Computed values

With r2SCAN+rVV10, we obtain for YPd5Ga intermetallic (P4/mmm) an average DOS within approximately ±0.2 eV of the Fermi level of 0.316 states/eV per atom.
Calculations on MoNi2Al intermetallic (P4/mmm) (+3% [110]/[001] shear strain) with PBEsol yield an average DOS within approximately ±0.2 eV of the Fermi level of 0.768 states/eV per atom, a ⟨vF⟩ of 3.852 10⁵ m/s, an E_strain of 5.391 meV atom⁻¹ and a shear stress of 4.739 GPa.
Calculations on B3Al2P4As (R3m) with r2SCAN yield an average DOS within approximately ±0.2 eV of the Fermi level of 0.069 states/eV per atom.
Calculations on Ti3Sb (Pm-3n) with AM05 yield an average DOS within approximately ±0.2 eV of the Fermi level of 1.651 states/eV per atom.
Calculations on MgPdAgIn (F-43m) with LDA yield an average DOS within approximately ±0.2 eV of the Fermi level of 0.298 states/eV per atom and a ⟨vF⟩ of 11.87 10⁵ m/s.
With r2SCAN, we obtain for Ti2Ni intermetallic (I4/mcm) an average DOS within approximately ±0.2 eV of the Fermi level of 1.349 states/eV per atom.
Calculations on calcium niobium phosphide (CaNbP) (P4/nmm) with WC yield an average DOS within approximately ±0.2 eV of the Fermi level of 0.813 states/eV per atom.
Calculations on yttrium iron gallium carbide (YFe2Ga2C) (P4/mmm) (+1.5% equibiaxial strain in (001)) with HSE06 yield an average DOS within approximately ±0.2 eV of the Fermi level of 0.262 states/eV per atom, an E_strain of 7.702 meV atom⁻¹ and a mean biaxial stress (tension positive) of 6.029 GPa.